Crystal  Space group  Case  Functional  Remark  Surface energy [J/m^2]
Ir3Pt  P4/mmm  (110) surface plane, 7.7 Å film  SG4  doubtful: it includes the strain energy of another functional's geometry  3.13
Pd2NiSn4  R-3m  (10-11) surface plane, 7.2 Å film  MACE-MPA-0 (machine-learned potential)  -  0.66
ScPt2Zn  P4/mmm  (110) surface, 7.0 Å film  HSE06 hybrid DFT  doubtful: it includes the strain energy of another functional's geometry  1.21
Cu2ZnGeS2Se2  Pmn21  (110) surface, 10.0 Å film  DFT-LDA  doubtful: it includes the strain energy of another functional's geometry  0.40
Hf4SnC2Se  P-6m2  (11-20) surface plane, 8.4 Å film  PET-OMat-S (machine-learned potential)  -  1.94
NbRh  P21/m  (010) surface plane, 6.8 Å film  optPBE-vdW  doubtful: it includes the strain energy of another functional's geometry  2.39
Ta5Nb3  P4/mmm  (110) surface, 9.3 Å film  r2SCAN meta-GGA  -  2.40
MgCu5  R32  (10-10) surface plane, 3.9 Å film  BEEF-vdW  doubtful: it includes the strain energy of another functional's geometry  1.28
RuCo6  R-3  (10-11) surface plane, 4.1 Å film  GAM  doubtful: it includes the strain energy of another functional's geometry  2.71
CoNiSi4  Pmmn  (100) surface plane, 7.5 Å film  DFT (PBEsol)  -  1.77
CaNi2O5  Pmmn  (100) surface plane, 3.6 Å film  DFT (PBEsol)  -  0.38
α-CV2  -  (001) surface plane, 5.0 Å film  DFT (PBEsol)  -  3.58
Sr2Ca2Mg  I4/mmm  (110) surface plane, 8.8 Å film  HSE06 hybrid DFT  doubtful: it includes the strain energy of another functional's geometry  0.44
CrB-type strontium monogermanide  -  (001) surface plane, 14.5 Å film  vdW-DF3-opt2  doubtful: it includes the strain energy of another functional's geometry  0.70
YSiO  R-3m  (11-20) surface plane, 9.4 Å film  r2SCAN meta-GGA  -  1.47
Hf5RhSb2  I4/mcm  (101) surface plane, 12.2 Å film  r2SCAN+D3(BJ)  doubtful: it includes the strain energy of another functional's geometry  1.89
MgRuO4  P21/c  (001) surface plane, 7.5 Å film  WC  doubtful: it includes the strain energy of another functional's geometry  1.26
EuCuGa3  I4mm  (100) surface plane, 6.3 Å film  PET-OMat-S (machine-learned potential)  not the ground state  0.82
Ru3Pt2Ni  Cm  (010) surface plane, 4.1 Å film  r2SCAN meta-GGA  doubtful  2.54
AgCu3Ni2Sn2  R-3m  (11-20) surface plane, 6.4 Å film  MACE-MPA-0 (machine-learned potential)  -  0.89
HfNbAu  P4/nmm  (100) surface plane, 6.8 Å film  DFT (PBEsol)  -  2.34
titanium orthosilicate  P-421m  (100) surface plane, 8.7 Å film  r2SCAN meta-GGA  -  0.89
MgScZnIn  F-43m  (110) surface plane, 16.8 Å film  HSE06 hybrid DFT  doubtful: it includes the strain energy of another functional's geometry  0.89
RuIr2Co2  R-3m  (0001) surface plane, 10.5 Å film  r2SCAN meta-GGA  -  1.78
Y5SbBi4  Immm  (100) surface plane, 8.8 Å film  HSE06 hybrid DFT  doubtful: it includes the strain energy of another functional's geometry  1.00
Rb2CuAuCl6  I4/mmm  (100) surface plane, 10.5 Å film  HSE06 hybrid DFT  -  0.09
Rb2CdO2  Pbcn  (010) surface, 9.5 Å film  r2SCAN meta-GGA  -  0.58
BaGdO2  R-3m  (11-20) surface, 3.5 Å film  DFT (PBEsol)  -  0.70
Sc3GeS2  Immm  (001) surface plane, 22.3 Å film  r2SCAN+SOC  doubtful: it includes the strain energy of another functional's geometry  1.14
CaMnSb2  P4/nmm  (100) surface plane, 6.4 Å film  HISS  not the ground state; doubtful: it includes the strain energy of another functional's geometry  1.18
Tl5BiTe4  C2/m  (100) surface plane, 9.6 Å film  HSE06 hybrid DFT  -  0.08
Mo4Cr3  I4/mmm  (100) surface plane, 4.5 Å film  r2SCAN+rVV10  -  3.71